Calculated properties

| Compound | Symmetry | Method | Result |
|---|---|---|---|
| monoclinic NbCo$_3$Rh$_6$ | No. 12 | r2SCAN | net magnetization 0.9 μ_B/atom |
| AuPS4 | P-1 | HSE06 | calculated lowest direct bandgap 2.27 eV |
| cubic NbNi$_2$ | No. 227 | r2SCAN | net magnetization 0.5 μ_B/atom |
| triclinic NbVF$_6$ | No. 2 | r2SCAN | maximum atomic magnetic moment μ$_{max}$ 2.11 μB; volume magnetization μ$_{0M}$ 0.40 T; ferromagnetic stabilization energy relative to the lowest competing magnetic order 4.7 meV per magnetic atom |
| EuIr5 | P6/mmm | r2SCAN | net magnetization 0.9 μ_B/atom |
| rhombohedral La$_3$YTe$_6$ | No. 167 | r²SCAN+D4 | net magnetization 0.0 μ_B/atom |
| triclinic Ag$_3$RuO$_4$ | No. 2 | r2SCAN | formation enthalpy -0.6 eV per atom |
| Sr2NHF2 | P3m1 | HSE06 | calculated bandgap energy 4.3 eV |
| tetragonal NiGa$_4$SiS$_4$ | No. 82 | r2SCAN | formation enthalpy -0.5 eV per atom |
| KMn2Zn2As3 | R-3m | r2SCAN | formation enthalpy -0.5 eV per atom |
| tetragonal SrPd$_2$As$_2$ | No. 139 | PBE | B$_0$ 80 GPa |
| orthorhombic Tl$_4$CuO$_2$I$_2$ | No. 72 | r²SCAN+rVV10 | formation enthalpy -0.7 eV per atom |
| tetragonal LiMn$_2$CuAs$_2$ | No. 129 | r2SCAN | formation enthalpy -0.4 eV per atom |
| orthorhombic Pb$_2$TiTcO$_6$ | No. 38 | r²SCAN+U | net magnetization 0.0 μ_B/atom |
| TmFeNi3B4 | Pmm2 | PBE | formation enthalpy -0.5 eV per atom |
| orthorhombic La$_4$O$_4$S$_3$ | No. 38 | vdW-DF-cx | formation enthalpy -3.0 eV per atom |